Compound, Symmetry, System, Functional, Remark, Result
ordered KCl0.2I0.8, Immm, -, GGA-PBEsol, -, volume 40 Å³ per atom
Hg4Se2STe, Pm, -, GGA-PBEsol, -, energy of formation -0.2 eV per atom
Ta4CN3, Pmm2, -, LAK, -, volume 11 Å³ per atom
ScKTe2, R-3m, -, SevenNet-0+D3(BJ) (machine-learned potential), without LO-TO splitting, top optical phonon 203 cm⁻¹
Pd2Nb, Immm, -2% biaxial strain in the (100) plane, r²SCAN, -, lowest optical phonon at the zone centre (negative if imaginary) 142.1 cm⁻¹
Ga2ZnPdY, I-4m2, -, GGA-PBEsol, -, lowest optical phonon at the zone centre (negative if imaginary) 63.53 cm⁻¹; resistivity from phonons at 300 K (in the basal plane) 25.09 μΩ cm; resistivity from phonons at 300 K (along c) 21.21 μΩ cm; electron-phonon coupling constant λ 0.623; electrons' mean free path at 300 K 5.062 nm
Hf2CrN3, Immm, +1.5% biaxial strain in the (001) plane, r²SCAN, -, net moment 0.4 μB per atom
barium zincate (BaZnO2), P3121, -, r²SCAN, without LO-TO splitting, top optical phonon 628 cm⁻¹
ordered Hf1.5Zr0.5NbN3, P-6m2, -, rVV10, -, density of states within about 0.4 eV of the Fermi level 0.358 states/eV per atom
SnIn2Ni3, P6/mmm, -, AM05, -, density of states within about 0.2 eV of the Fermi level 0.553 states/eV per atom
ordered SnS0.25Se0.5Te0.25, P4mm, -, GGA-PBEsol, without LO-TO splitting, top optical phonon 197 cm⁻¹
Rh9V2Hf, P-3m1, -0.8% biaxial strain in the (0001) plane, GGA-PBEsol, -, volume 14 Å³ per atom